First-principles data

monoclinic RbZnPO$_4$ in No. 4
functional: Boltzmann equation in the hybrid HSE06
mean relative phonon linewidth at 300 K (BTE, HSE06): 9.39 %

chalcopyrite CdGeP$_2$ in No. 122, temperature: 300, bands: hse06, carriers: holes, doping: 19
functional: perturbation theory (r²SCAN)
high-frequency dielectric constant used as input to AMSET: 10.8

tetragonal Cu$_3$AsTe$_4$ in No. 121
functional: DFT (r2SCAN)
volume: 26.5 Å^3/atom

tetragonal BeZnSi$_2$P$_4$ in No. 82
functional: phonons at Γ and the response to a field (r²SCAN)
ε$_s$ (AMSET input): 10.6
effective polar-optical-phonon (POP) energy: 58 meV